* rhombohedral PtSi₆₄ [R3̄m], Pdᵢ defect: the study of a defect (r2SCAN, against HSE06's band edges) defect's formation energy in mid-gap, under the growth that favours it 1.30 eV, interstitial's formation energy in mid-gap, from its element 0.21 eV
* triclinic Zn₄Ag₇Mg(001) slab [P1̄]: r2SCAN work function 4.5 eV